tetragonal O in I4/mmm, at 4 GPa, started as I4/mmm / DFT-LDA / volume: 8.8 Å³ per atom
monoclinic HfSnS₄ in P2/m / r²SCAN+rVV10 / volume: 22.9 Å³ per atom
tetragonal MnRh₂Al₄ in P4/mmm, on the lattice of MnRh2Cd4 / BLYP / density of states within about 0.4 eV of the Fermi level: 0.563 states/eV per atom / largest spin moment on one atom: 3.235 μB
CsTiI3 in P63/mmc / MACE-MPA-0 (machine-learned potential) / shear modulus (Hill average): 6.70 GPa / Young's modulus (Hill average): 17.46 GPa / elastic constant C11: 23.34 GPa / elastic constant C12: 9.50 GPa / elastic constant C13: 10.86 GPa / elastic constant C33: 24.02 GPa